DFT results

[r2SCAN] ordered Zr₂Ge₀.₅Si₀.₅ (I422, No. 97), -3% (100) biaxial strain: volume = 18.9 Å³ per atom
[PBEsol] Cu₂CdSiS₂Se₂ (Fmm2, No. 42), under an applied pressure of 2 GPa: volume = 19.7 Å³ per atom